First-principles data

| Compound | System | Functional | Remark | Nuclear quadrupole coupling constant C_Q of ¹⁷O [MHz] |
|---|---|---|---|---|
| amorphous InGaZnO4 (cooled at 3 K/ps) | O atom (bonded to 2 In, 1 Ga and 1 Zn at 1.88 to 2.26 Å), defect-free, quenched sample 2 | r2SCAN with semicore states | such values missed their lab check; a learned potential made the glass | -2.99 |